a collision-limit estimate on ωB97M(2)//PBE0-D3(BJ) run on gas-phase reaction GaH(NMe2)2 → Ga(NMe2)2 + H (remark: not checked against measurements) finished: upper bound on log10(k∞/s⁻¹) at 200 °C = -21.4, upper bound on log10(k∞/s⁻¹) at 300 °C = -14.7, upper bound on log10(k∞/s⁻¹) at 400 °C = -10.1